{"formula": "P-421m AgYTe2(001) on P3121 GeO2(10-11)", "xc": "r2SCAN+rVV10 with HSE06 band edges", "remark": "this method missed its lab check", "electron barrier from GeO2 into AgYTe2 [eV]": -0.15}
{"formula": "ZrP2Se6", "sg": "R3, #146", "xc": "r2SCAN+rVV10 and r2SCAN", "polaron-renormalized electron effective mass [m_0]": 1.6}
{"formula": "RbAcHgO3", "sg": "P21/m, #11", "xc": "r2SCAN meta-GGA", "V_zz at the Hg nucleus [×10²¹ V/m²]": -77.6, "EFG asymmetry parameter η at the Hg site": 0.00}
{"formula": "BiCrSbO6", "sg": "P42nm", "xc": "r2SCAN+U", "u_rms of O along c at 298 K [Å]": 0.071, "298 K rms displacement ⟨u_⊥c²⟩^(1/2) of oxygen atoms [Å]": 0.089}
{"formula": "Zr6FeZn2", "sg": "P-62m, #189", "xc": "r2SCAN meta-GGA", "mean spins by Hirshfeld partitioning (Fe) [μB]": 1.17}
{"formula": "orthorhombic W2C(010)/orthorhombic YAlO3(110) junction", "xc": "r2SCAN+rVV10", "remark": "this method failed a lab check: work of separation", "W_sep [J/m2]": 2.30}
{"formula": "LaS2", "sg": "Pnma", "xc": "HSE06 + spin-orbit coupling", "undoped Seebeck coefficient at 600 K in the density-of-states scattering model [μV K⁻¹]": -1033}
{"formula": "RhAuAl2", "sg": "Cm", "xc": "r2SCAN meta-GGA", "V_zz at the Au nucleus [×10²¹ V/m²]": 19.5, "EFG asymmetry parameter η at the Au site": 0.52, "magnitude of the Au quadrupole coupling constant [MHz]": 257, "maximum gold nuclear quadrupole resonance (NQR) frequency [MHz]": 134}
{"formula": "magnesium orthosilicate", "sg": "Fd-3m, #227", "case": "vacancy on the oxygen sublattice, under the most favorable growth conditions for the defect", "xc": "r2SCAN with HSE06 band edges", "formation energy with the Fermi level at midgap [eV]": 2.10}
{"formula": "Ca4Cu", "sg": "C2/m, #12", "xc": "r2SCAN meta-GGA", "interstitial electron count per f.u.": 0.29}
{"formula": "Cu2BeSnTe4", "sg": "I-4", "xc": "GW (G₀W₀@HSE06)", "calculated energy gap [eV]": 1.0}
{"formula": "amorphous Fe52Co21B27 (at.%)", "xc": "r2SCAN meta-GGA", "remark": "a learned potential made the glass; the density missed its lab check", "elastic modulus [GPa]": 169.147, "mean coordination by solid-angle shells": 11.975, "mean bond length by solid-angle shells [Å]": 2.413}
{"formula": "barium zinc pyrophosphate", "sg": "P-1, #2", "case": "potassium-on-barium substitution, under the most favorable growth conditions for the defect", "xc": "r2SCAN with HSE06 band edges", "remark": "further charges may be stable", "formation energy with the Fermi level at midgap [eV]": -0.45}
{"formula": "FeAlB", "sg": "Pmma, #51", "xc": "r2SCAN meta-GGA", "shear modulus μ [GPa]": 126, "Young's modulus E [GPa]": 309, "universal anisotropy index (5G_V/G_R + K_V/K_R − 6)": 0.36}
{"formula": "Sr7W4O19", "sg": "C2/m, #12", "case": "holes in the valence band", "xc": "r2SCAN + spin-orbit coupling", "remark": "The holes are so heavy that they may hop rather than move in bands, which the calculation assumes", "peak thermoelectric power factor per relaxation time at room temperature [×10¹⁰ W/(m K² s)]": 7.1, "peak thermoelectric power factor per relaxation time at 600 K [×10¹⁰ W/(m K² s)]": 8.2}
{"formula": "Ba3Sr", "sg": "Cmcm", "xc": "r2SCAN meta-GGA", "worst-axis ρ_0λ [×10⁻¹⁶ Ω m²]": 93.4, "transport spin polarization P_t [%]": 1}
{"formula": "SrZr4(AsO4)6", "sg": "R-3, #148", "case": "for T = 300 K", "xc": "r2SCAN meta-GGA", "ω at 50% κ_ph accumulation [1/cm]": 74, "ω at 90% κ_ph accumulation [1/cm]": 263}
{"formula": "CrCo5P", "sg": "P4/mmm, #123", "xc": "r2SCAN + spin-orbit coupling", "magnetic anisotropy constant K [MJ/m³]": -0.23, "magneto-crystalline anisotropy energy E_MCA [meV per magnetic atom]": -0.019}
{"formula": "La4NiPt2", "sg": "C2/m, #12", "xc": "r2SCAN meta-GGA", "V_zz at the Pt nucleus [×10²¹ V/m²]": -35.2, "EFG asymmetry parameter η at the Pt site": 0.24}
{"formula": "double perovskite Ba2MgMoO6", "case": "vacancy on the molybdenum sublattice", "xc": "r2SCAN with HSE06 band edges", "(+3/+2) level relative to the valence band maximum [eV]": 1.50, "(+3/+2) level's depth below the conduction band minimum [eV]": 1.96, "(+2/+1) level relative to the valence band maximum [eV]": 1.63, "(+2/+1) level's depth below the conduction band minimum [eV]": 1.83}
{"formula": "Hf3Ir5B2", "sg": "P4/mbm, #127", "case": "holes in the valence band", "xc": "r2SCAN + spin-orbit coupling", "remark": "The undoped crystal's own electrons and holes change the coefficient by 10 μV/K or more up to 10²¹ per cm³ at 300 K, up to 10²¹ at 600 K and up to 10²¹ at 900 K, and the second set's often at heavier doping and lower temperature too. Those values, of which some even have their sign reversed, hang on the overlap, and on giving electrons and holes the same relaxation time. r2SCAN can close a real gap. HSE06 gives these bands no gap", "Seebeck coefficient at room temperature and a carrier concentration of 1e+18 cm⁻³ [μV K⁻¹]": -1, "Seebeck coefficient at room temperature and a carrier concentration of 1e+19 cm⁻³ [μV K⁻¹]": -1, "Seebeck coefficient at room temperature and a carrier concentration of 1e+20 cm⁻³ [μV K⁻¹]": -1, "Seebeck coefficient at room temperature and a carrier concentration of 1e+21 cm⁻³ [μV K⁻¹]": -1}
{"formula": "La4MnOSe6", "sg": "P63mc, #186", "xc": "r2SCAN + spin-orbit coupling", "Mn orbital moment for magnetization along the c axis [μB]": 0.016, "m_orb(Mn) for M ∥ a [μB]": 0.014}
{"formula": "tetragonal LaOF", "sg": "P4/nmm", "xc": "r2SCAN with HSE06 band edges", "p-type pinning energy E_pin(p) − E_VBM [eV]": 1.51, "n-type doping limit (E_CBM − E_F) [eV]": 0.90}
{"formula": "Rb2TiI4Cl2", "sg": "C2/m", "xc": "r2SCAN+rVV10 shifted to the HSE06 gap", "direct-transition absorption coefficient α(589 nm) [per μm]": 6.4}
{"formula": "α-vanadium pentoxide", "sg": "Pmmn, #59", "xc": "r2SCAN + spin-orbit coupling", "intrinsic σ/τ at 900 K [×10¹⁸ per Ω m s]": 3.6e-05}
{"formula": "Rb3OsH7", "sg": "P42/mnm, #136", "xc": "r2SCAN meta-GGA", "V_zz at the Os nucleus [×10²¹ V/m²]": -13.8, "EFG asymmetry parameter η at the Os site": 0.48, "magnitude of the Os quadrupole coupling constant [MHz]": 287, "maximum osmium nuclear quadrupole resonance (NQR) frequency [MHz]": 149}
{"formula": "magnesium metavanadate", "sg": "C2/c, #15", "xc": "GW (G₀W₀@r2SCAN)", "calculated direct band gap [eV]": 5.05}
{"formula": "amorphous Fe75B25", "xc": "r2SCAN meta-GGA", "remark": "a learned potential made the glass", "elastic modulus [GPa]": 171.216}
{"formula": "PtAuGa2", "sg": "C2/m, #12", "case": "recoil-free γ-ray resonance absorption by gold-197", "xc": "r2SCAN meta-GGA", "nuclear quadrupole splitting of Au [mm/s]": -3.74, "V_zz at the Au nucleus [×10²¹ V/m²]": -35.2, "EFG asymmetry parameter η at the Au site": 0.04}
{"formula": "HfNiIrPt", "sg": "Pmmm, #47", "xc": "r2SCAN meta-GGA", "V_zz at the Pt nucleus [×10²¹ V/m²]": 14.7, "EFG asymmetry parameter η at the Pt site": 0.04}
{"formula": "Co4As3P", "sg": "Pm", "xc": "r2SCAN + spin-orbit coupling", "magnetic anisotropy constant K [MJ/m³]": 0.043, "magneto-crystalline anisotropy energy E_MCA [meV per magnetic atom]": 0.0068}
{"formula": "Ba4TiRu3O12", "sg": "R-3m", "xc": "r2SCAN meta-GGA", "Curie–Weiss temperature [K]": -276}